Simulation summary

Formula; Symmetry; System; measured; Method; Remark; Result
Na2Cl3; R-3c; -; -; PBE+D3(BJ); -; density of states N(E) averaged over approximately EF ± 0.2 eV 0.780 states/eV per atom
TaNbMo2As4; Pm; (001)-plane biaxial strain: -3.6%; -; PBE; -; "density of states N(E) averaged over approximately EF ± 0.2 eV 0.561 states/eV per atom; elastic strain energy 29.22 meV per atom; ⟨σ∥⟩ (tension positive) -7.861 GPa"
Hf2S2SeTe; P3m1; -; -; r2SCAN+rVV10; -; density of states N(E) averaged over approximately EF ± 0.2 eV 0.190 states/eV per atom
IrRu2Co; P-6m2; -; -; LAK; -; "density of states N(E) averaged over approximately EF ± 0.2 eV 0.811 states/eV per atom; spin polarization around the Fermi energy -2.35 %; highest spin magnetic moment among all atomic sites 1.949 μ_B"
HgZnOSe; P3m1; keeping the HgZnOS lattice; -; vdW-DF-cx; -; "density of states N(E) averaged over approximately EF ± 0.2 eV 0.277 states/eV per atom; average electron speed at the Fermi level 2.784 10⁵ m/s"
Ta2WMo2; I4mm; +1.5% (001) biaxial strain, out-of-plane dimension fixed; -; WC; -; density of states N(E) averaged over approximately EF ± 0.2 eV 0.522 states/eV per atom
Cu2CdSnO4; P-3m1; pressurized to 16 GPa; -; PBEsol+D3(BJ); -; "density of states N(E) averaged over approximately EF ± 0.2 eV 0.471 states/eV per atom; highest spin magnetic moment among all atomic sites 0.000 μ_B"
InVCSn; P3m1; -; -; PBEsol; -; "density of states N(E) averaged over approximately EF ± 0.2 eV 0.696 states/eV per atom; average electron speed at the Fermi level 2.741 10⁵ m/s; spin polarization around the Fermi energy 38.65 %; highest spin magnetic moment among all atomic sites 0.574 μ_B"
Cs2MoCdF6; Fm-3m; -; -; PBE; -; "density of states N(E) averaged over approximately EF ± 0.2 eV 0.766 states/eV per atom; spin polarization around the Fermi energy 100 %; single-crystal elastic constant C11 20.69 GPa; single-crystal elastic constant C12 8.34 GPa; single-crystal elastic constant C44 -2.81 GPa"
ordered NiGe0.5Si0.5; Pmc21; -; -; PBEsol; -; density of states N(E) averaged over approximately EF ± 0.2 eV 0.272 states/eV per atom
Fe4N; Pm-3m; -; ordered moment 3 μB (for Fe, corner site, approximate); r2SCAN; -; "density of states N(E) averaged over approximately EF ± 0.2 eV 0.582 states/eV per atom; spin polarization around the Fermi energy -63.43 %; highest spin magnetic moment among all atomic sites 3.019 μ_B"
In3AsSb2; I4/mmm; (001)-plane biaxial strain: -4.5%; -; PBEsol; doubtful: the k-mesh, or the interpolation on it, may be too coarse; density of states N(E) averaged over approximately EF ± 0.2 eV 0.562 states/eV per atom
ScCo4Si; P-6m2; (0001)-plane biaxial strain: +2.4%; -; PBEsol; -; "density of states N(E) averaged over approximately EF ± 0.2 eV 1.162 states/eV per atom; spin polarization around the Fermi energy -63.06 %; highest spin magnetic moment among all atomic sites 1.493 μ_B"
SnZnTe2; R-3m; -; -; PW91; -; "density of states N(E) averaged over approximately EF ± 0.2 eV 0.320 states/eV per atom; average electron speed at the Fermi level 7.743 10⁵ m/s"
Hf2ZrTiN4; Cmmm; -; -; PBEsol; -; density of states N(E) averaged over approximately EF ± 0.2 eV 0.352 states/eV per atom
ordered RuGe0.5Si0.5; Pmn21; +1% (001) biaxial strain, out-of-plane dimension fixed; -; LDA; -; density of states N(E) averaged over approximately EF ± 0.2 eV 0.721 states/eV per atom